Cl on O's site next to Mg on Zr's site in monoclinic ZrO2 in P21/c (charge +3, at a 3-fold site of O, C1 symmetry) was studied in r²SCAN, where its mean separation of the defect's chlorine atom from 2 neighbouring oxygen atoms equals 1.637 Å and its total spin moment m_spin equals 0 Bohr magnetons.